Computed values

4H-SiC (P63mc) with Sn on 6.25% of the C sites (3.0×10²¹ cm⁻³), periodic array of neutral dopants, site beside 4 Si (hexagonal), at the undoped r2SCAN lattice, site symmetry 3m, no spin-orbit coupling
functional: LAK on r2SCAN geometries
remark: not checked against measurements; another form is close in energy, and other methods may prefer it; the doped cell is a semimetal
calculated mean energy of the second-lowest Sn p level in the gap (above the valence band edge): 2.59 eV
calculated bottom of the second-lowest Sn p level in the gap (above the valence band edge): 2.49 eV
calculated top of the second-lowest Sn p level in the gap (above the valence band edge): 2.76 eV
filling of the second-lowest Sn p level in the gap: 17 %
share on Sn of the second-lowest Sn p level in the gap: 37 %